According to a mean-field microkinetic model on rev-vdW-DF2 (worse than guessing on published processes), thermal ALD of Rh on Rh(111) from Rh(C2H4)2(acac), then H2 (doses: 10 Pa for 2 s then 100 Pa for 10 s, with 5 s purges, acac: acetylacetonate) (remark: this model missed its lab check; the model has no sink for the precursor's carbon, so any that stays limits growth; the precursor may go on decomposing, so the real window may end far lower; the film may be impure) has an onset temperature of the ALD window in a scan from 50 to 400 °C of 200 °C.